{"compound": "zinc blende ZnO with Co on 16.7% of the cation sites", "system": "stress-free, one quasi-random Zn40Co8O48 cell", "method": "r2SCAN+rVV10", "remark": "an electronic state is unsure", "effective coordination number of Zn": 4.0, "mean bond length of zinc atoms [Å]": 1.965, "effective coordination number of Co": 4.0, "mean bond length of cobalt atoms [Å]": 1.967, "effective coordination number of O": 4.0, "mean bond length of oxygen atoms [Å]": 1.965}
{"compound": "La-doped rocksalt Zn0.67Mg0.33O with La on 4.17% of cation sites and charge-compensating cation vacancies on 2.08%", "system": "stress-free, one quasi-random Zn29Mg16La2O48 cell", "method": "r2SCAN+rVV10", "effective coordination number of Zn": 5.7, "mean bond length of zinc atoms [Å]": 2.126, "effective coordination number of Mg": 5.9, "mean bond length of magnesium atoms [Å]": 2.108, "effective coordination number of La": 5.9, "mean bond length of lanthanum atoms [Å]": 2.331}
{"compound": "Zn-doped polar orthorhombic Hf0.5Zr0.5O2 (Pca2₁) with Zn on 3.12% of cation sites and charge-compensating vacancies on 1.56% of O sites", "system": "(111) film at +2% biaxial strain, one quasi-random Zr16Hf15ZnO63 cell", "method": "r2SCAN+rVV10", "effective coordination number of Zn": 5.0, "mean bond length of zinc atoms [Å]": 2.100, "effective coordination number of Hf": 6.6, "mean bond length of hafnium atoms [Å]": 2.137, "effective coordination number of Zr": 6.5, "mean bond length of zirconium atoms [Å]": 2.151}
{"compound": "ZnO in the flat-layer P6_3/mmc-type hexagonal structure (planarity imposed), 8.33% of cation sites occupied by Be", "system": "clamped to the wurtzite phase's (0001) plane at -3% biaxial strain, one quasi-random Zn44Be4O48 cell", "method": "r2SCAN+rVV10", "effective coordination number of Zn": 3.5, "mean bond length of zinc atoms [Å]": 1.919, "effective coordination number of Be": 3.0, "mean bond length of beryllium atoms [Å]": 1.537, "effective coordination number of O": 3.0, "mean bond length of oxygen atoms [Å]": 1.836}